First-principles data

Calculations on In₂GaAl₂Sb₅ (R3m, rhombohedral) (at 0.5 GPa) with PET-OMat-S (machine-learned potential) yield a lowest optical-branch frequency at the BZ center (negative for an imaginary mode) of 26.17 1/cm.